Simulation summary

formula & space group & system & theory & remark & result \\
\hline
theta-Al2O3 & C2/m, No. 12 & substitutional F on the O site, charge 0, spin 1/2, on the O site with 3 Al at a mean 1.79 Å, about Cs symmetry, nucleus: F with 3 Al at 1.81 to 1.98 Å, part of the defect, 1.97 Å from the atom with the most spin & r²SCAN on HSE06 geometries & this charge is never the stable one & Voronoi spin population of the atom 0.107 electrons \\
OH-covered amorphous SiO2 (4.1 nm⁻²) & - & etch step (*O)SiF3 + HF(g) → *OH + SiF4(g) (HF breaking the last Si-O back bond, with a neighbouring group of the surface as the proton's relay; once the site has reacted with 1 HF), at a site where one Si atom starts bonded to F at 1.56, F at 1.57, F at 1.57, O at 1.59 Å, 1.45 nm² cell & RPBE//r²SCAN+rVV10 & r2SCAN+rVV10 missed its lab check on barriers; a higher saddle may lie on the way; a lower path may exist; one patch of a glass that a learned potential made; one site of one small amorphous model; the saddle covers only a later part of the step; the saddle covers only part of the step; the surface is metastable, as it has a lower form & reverse activation energy from the adsorbed products 2.55 eV \\
InGaZnO4 & P2/m, No. 10 & interstitial O next to substitutional Hf on the In site, with its cations ordered, in its lowest form at each charge & DD-r²SCAN & not checked against measurements & minimum principal component of the elastic dipole tensor, charge state +1, Fermi level at the valence band maximum (positive for expansion) 5.0 eV; elastic dipole P_mid (intermediate eigenvalue, positive for outward expansion of the crystal), charge +1, EF = VBM 7.4 eV; maximum eigenvalue of the elastic dipole tensor Pij for q = +1 and EF = E_VBM (positive = expansive) 20.8 eV \\
wurtzite AlN & - & substitutional Ca on the Al site, net spin 2 μB at charge +1 and 1 μB at charge 0 & HISS & such values missed their lab check & vertical emission energy for recombination of a conduction band electron with the defect in charge state +1 4.78 eV; vertical excitation energy from the defect level to the CBM, initial charge state 0 6.61 eV; Franck-Condon photoionization energy for hole release from charge +1 1.83 eV \\
hafnon (HfSiO4) & - & Hf vacancy, charge +2, spin 1, about C2 symmetry, nucleus: Si with 4 O at 1.57 to 1.72 Å, 3.37 Å from the atom with the most spin, mean of 2 alike & DD-PBE0 on HSE06 geometries & the state is in doubt & Voronoi spin population of the atom 0.000 electrons \\
O2 adsorbed on Rh(211) & - & - & RPBE//rev-vdW-DF2 & the same calculation in rev-vdW-DF2 missed its lab check; some starts fell apart, so it may be short-lived & adsorption energy E_ads (negative = bound) -1.64 eV; E_f (vs. H2O(g), H2(g)) 3.08 eV \\
Ir(111) surface with a 1/4 ML (2×2) oxygen overlayer in fcc hollow sites & - & surface Ir atom (bonded to 9 Ir, and to C of the adsorbate; 1.1 Å below the adsorbate-free surface's top heavy atom) beside reacted CF (split into CO (with O from the slab, on Ir) and F (on Ir)), coverage 0.98 per nm² & r²SCAN ΔSCF on r²SCAN+rVV10 geometries & its lab check passed, but had no case like this; other products may be lower & Ir 4f7/2 core-electron binding energy (CEBE) from EF on a scale anchored to one measured line 60.91 eV; Ir 4f7/2 chemical shift referenced to the substrate's own Ir 4f7/2 line 0.11 eV; Ir 4f7/2 XPS shift due to initial-state effects, measured from the substrate's own peak -0.25 eV; relaxation contribution to the Ir 4f7/2 chemical shift with respect to the substrate peak 0.36 eV \\
a-Si:H with C_H = 10 at.% (simulation cell: H12Si108) & - & one NH3 molecule, at one cell's bottleneck, in a ring of 12 Si atoms, centred 2.25 Å from the nearest atom of the undisturbed glass, closest contact H to H 1.79 Å, at the transition state & r²SCAN+rVV10 & a learned potential made the glass; bonds of the glass change; for the intact gas, which may also react with the glass; another electronic state may be lower; a lower path may be missing & rigid-host harmonic ω_max of the guest 3450 1/cm; ω_harm of the guest (2nd highest mode, fixed host) 3430 1/cm; 3rd highest harmonic eigenfrequency of the guest with the glass immobilised 3290 1/cm; 4th highest harmonic eigenfrequency of the guest with the glass immobilised 1560 1/cm; 5th highest harmonic eigenfrequency of the guest with the glass immobilised 1530 1/cm; 6th highest harmonic eigenfrequency of the guest with the glass immobilised 1040 1/cm \\
amorphous In-Ga-Zn oxide (In:Ga:Zn = 4:2:3) & - & Ga atom (neighbours O at 1.82, 1.87 and 1.89 Å; H at 1.58 Å; nearest metal Zn at 3.20 Å; 1.58 Å from the defect) at an O vacancy holding one H (charge -1; as H on metal; the missing O was bonded to 1 In, 1 Ga and 2 Zn; nearest metals In at 1.4 Å, In at 2.1 Å, In at 2.1 Å, Zn at 3.0 Å and Ga at 3.4 Å) & HSE06 on r²SCAN geometries & such values missed their lab check; a learned potential made the glass; metals trap two of the electrons, and in HSE06 such forms are almost never as stable as charge +1 & ⁷¹Ga quadrupolar coupling constant C_Q 17.6 MHz; ηQ 0.67 \\
zinc-blende-type AlN alloyed with Mg and Ti at cation fractions of 4.17% and 4.17%, respectively & - & stress-free, one quasi-random Al44Mg2Ti2N48 cell & r²SCAN+rVV10 & - & ECN of Al 4.0; average first-shell bond length of Al 1.892 Å; ECN of Ti 4.0; average first-shell bond length of Ti 1.916 Å; ECN of Mg 4.0; average first-shell bond length of Mg 2.029 Å \\
a-Ta2O5 surface at a coverage of 4.7 OH/nm² & - & band of the Ta-O stretch of OH bonded to Ta (mixed with the bend of OH bonded to Ta; the lower in wavenumber of 2 such; one mode per cell), 1.3 nm² cell & r²SCAN+rVV10 & one small patch, and a learned potential made the glass & average length of the stretching bonds 1.975 Å; axial component of the bond's Cartesian interatomic force constant 13.8 eV/Å² \\
ordered Hf0.5Zr0.5O2 & Pc, No. 7 & substitutional La on the Zr site, polar orthorhombic phase, Hf and Zr in alternate (001) planes, charge -1, atom: O with 1 Hf at 2.01 Å, 1 Zr at 2.05 Å and 1 La at 2.22 Å, 2.2 Å from the defect & r²SCAN ΔSCF & such values missed their lab check & O 1s core-level shift relative to the same site in the perfect crystal -0.41 eV; O 1s core-level shift with respect to the site-averaged pristine bulk value -0.63 eV; O 1s BE shift due to initial-state effects, relative to the same lattice site in the pristine bulk -0.49 eV; screening contribution to the O 1s binding-energy shift with respect to the corresponding site in the pristine crystal 0.08 eV \\